First-principles data

formula; space group; method; bulk modulus [GPa]
tetragonal CrSr3SbO7; I4mm; r2SCAN+U; 132
Y4SbSe2; Cmcm; r2SCAN+rVV10; 75
tetragonal Al4InZn3Ca2; P-4m2; r2SCAN; 63
Y2CuFeO6; P21/c; r2SCAN+U; 190
NpH3CPO5; P-1; r2SCAN+rVV10; 27
triclinic C12H12N2O16Yb2; P-1; r2SCAN+rVV10; 36
triclinic C6H15NO2; P-1; r2SCAN+rVV10; 12
rhombohedral MoTa3Zr2; R-3m; r2SCAN; 168
tetragonal RhNiTi6; I4/mmm; r2SCAN; 144
tetragonal Mn2NdGe2; I4/mmm; r2SCAN; 83
rhombohedral ordered Hg0.5Cd0.5Se0.5S0.5; R3m; r2SCAN+rVV10; 58
cubic ordered Ba0.25Ca0.75F2; Pm-3m; r2SCAN; 80